Calculated properties

At the hybrid DFT (HSE06) level, rhombohedral Ba2AgAs (R-3m, No. 166) shows a theoretical band-gap energy of 1.09 eV.